Computed values

triclinic Mn<sub>2</sub>CuAs<sub>2</sub>O<sub>8</sub> in P-1 was studied in GGA-PBEsol, where its elastic Debye temperature equals 344.6 K.
A neutral Te vacancy defect in a sheet of InTe (36-atom cell) was studied in r²SCAN, where its height between the outermost atoms equals 5.654 Å, its mean outward shift of the defect site's first shell of neighbours equals -0.382 Å and its largest shift of a host atom equals 0.430 Å.
Si substituting for C (next to 3 Ta and 3 Zr) in trigonal Zr<sub>2</sub>TaC<sub>2</sub>N in P3m1 (1 in 8) was studied in PET-OMat-S (machine-learned potential), where its substitution energy equals 3.04 eV.
triclinic BaAu<sub>2</sub>SiS<sub>3</sub>Se in P1 was studied in TASK, where its theoretical widest gap near the Fermi level equals 2.285 eV and its theoretical gap between filled and empty levels equals 2.285 eV.
Within r²SCAN, Ti4RuFe3 in P4/mmm is found to have a density of states within about 0.2 eV of the Fermi level of 0.223 states/eV per atom.
the hexagonal Al<sub>2</sub>C(10-10) surface in P6<sub>3</sub>/mmc (13.5 Å film) was studied in rVV10, where its density of states within about 0.2 eV of the Fermi level equals 0.060 states/eV per atom.
Within r²SCAN, the tetragonal Nb<sub>4</sub>WSi<sub>3</sub>(1 0 1) surface in I4/mcm (4.5 Å film) is found to have a work function of 4.19 eV.
the hexagonal CrRh<sub>3</sub>(11-20) surface in P-6m2 (6.6 Å film) was studied in r²SCAN (remark: doubtful), where its mean distance to the nearest neighbour equals 2.538 Å, its distance between the film's outermost nuclei equals 6.038 Å and its shortest distance between two atoms equals 2.473 Å.
Within GGA-PBEsol, the orthorhombic FeN<sub>2</sub>(0 1 0) surface in Pnnm (11.4 Å film) is found to have a surface energy of 1.37 J/m2.
Co substituting for Ir (next to 6 Ga and 7 Ir) in Ir2Ga in P2/m (1 in 16) was studied in MACE-MPA-0 (machine-learned potential), where its substitution energy equals 0.27 eV.
the rhombohedral KIrS<sub>2</sub>(11-20) surface in R3m (16.6 Å film) was studied in r2SCAN+SOC, where its theoretical band gap equals 0.65 eV.
A neutral Pd vacancy defect (site 2 of 5) in tetragonal Pd<sub>12</sub>Ag<sub>3</sub>Cu in P4/mmm (32-atom cell) was studied in GGA-PBEsol, where its density of states within about 0.4 eV of the Fermi level equals 1.014 states/eV per atom.
Within HSE, a neutral Ni vacancy defect (site 2 of 4) in orthorhombic RhCoNi<sub>4</sub>Al<sub>6</sub> in Pmm2 (24-atom cell) is found to have a density of states within about 0.4 eV of the Fermi level of 0.210 states/eV per atom, a spin polarisation near the Fermi level of 18.75 %, a net spin moment of the cell of 3.986 μB and a largest spin moment on one atom of 1.487 μB.
Within GGA-PBEsol, a (11-20) thin film of Ti<sub>2</sub>O<sub>3</sub> (about 8 Å thick) is found to have a density of states within about 0.2 eV of the Fermi level of 0.429 states/eV per atom.
A substitutional Al atom (12-fold site) in cubic W in Pm-3n (1 in 32) was studied in SG4, where its density of states within about 0.4 eV of the Fermi level equals 0.460 states/eV per atom.
LiFeN in Pmn21 was studied in LDA (remark: doubtful: it includes the strain energy of another functional's geometry), where its formation energy equals -0.78 eV/atom.
Within GGA-PBEsol, a neutral Sn vacancy defect (site 1 of 2) in orthorhombic Ti<sub>12</sub>InSn<sub>3</sub> in Pmmm (32-atom cell) is found to have a density of states within about 0.4 eV of the Fermi level of 1.539 states/eV per atom.
Within r²SCAN, monoclinic Sc<sub>7</sub>SnGeTe<sub>2</sub> in Cm is found to have a volume of 23.3 Å³/atom.
In substituting for Ta (7-fold site) in orthorhombic Ta<sub>3</sub>B<sub>4</sub> in Immm (16.7% In) was studied in r²SCAN, where its density of states within about 0.4 eV of the Fermi level equals 0.217 states/eV per atom.
A neutral Se vacancy (site 2 of 5) in SnPt2SSe5 in P3m1 (36-atom cell, from the pure elements) was studied in SCAN+rVV10 (remark: doubtful: it includes the strain energy of another functional's geometry), where its formation energy equals 2.38 eV.
Within HSE, Ag4AlGa3S8 in C2 is found to have a formation energy of -0.69 eV/atom.
A neutral La vacancy defect in hexagonal LaAuSi in P6<sub>3</sub>mc (24-atom cell) was studied in GGA-PBEsol, where its mean outward shift of the defect site's first shell of neighbours equals -0.011 Å and its largest shift of a host atom equals 0.120 Å.
rhombohedral AgAsO<sub>3</sub> in R-3 was studied in GGA-PBEsol, where its formation energy equals -0.91 eV/atom.
Sb substituting for Ti in tetragonal Rb<sub>2</sub>Cu<sub>2</sub>TiS<sub>4</sub> in P4<sub>2</sub>/mcm (1 in 4) was studied in PET-OMat-S (machine-learned potential), where its substitution energy equals 5.30 eV.
rhombohedral La<sub>2</sub>AsTe in R-3m was studied in HSE, where its density of states within about 0.4 eV of the Fermi level equals 0.347 states/eV per atom.
A neutral Al vacancy defect (next to 2 N) in monoclinic Ga<sub>3</sub>Al<sub>3</sub>NAs<sub>5</sub> in Pm (24-atom cell, from the pure elements) was studied in GGA-PBEsol, where its formation energy equals 2.94 eV.
Within HSE, a (100) film of HfWTi2O8 (about 10 Å thick ({100} on the underlying tetragonal axes), with Se for the outermost O) is found to have a net magnetic moment of 0.22 μB/atom.
Within r2SCAN+rVV10+SOC, hexagonal YAuSi in P-62m (remark: doubtful: it includes the strain energy of another functional's geometry) is found to have a formation energy of -0.89 eV/atom.
Within r²SCAN, a (11-20) thin film of Co<sub>2</sub>Ni<sub>7</sub> (about 8 Å thick ({211} on the underlying cubic axes), with Fe for the outermost Ni) is found to have a net magnetic moment of 1.38 μB/atom.
N substituting for S in hexagonal W<sub>3</sub>MoS<sub>2</sub>Se<sub>6</sub> in P-6m2 (1 in 6) was studied in r2SCAN+D3(BJ), where its lattice constant a equals 3.256 Å, its lattice constant c equals 25.69 Å, its mean distance from the doped site to its 3 nearest neighbours equals 2.010 Å and its change in volume per atom equals -0.950 %.
Within GGA-PBEsol, tetragonal ordered YIn<sub>0.2</sub>Al<sub>0.8</sub> in P4/mmm (remark: without LO-TO splitting) is found to have a highest zone-center phonon frequency of 238 cm-1.
Within r²SCAN, the (110) surface of RhPdZnGa in P4mm (6.4 Å film) is found to have a surface energy of 1.39 J/m2.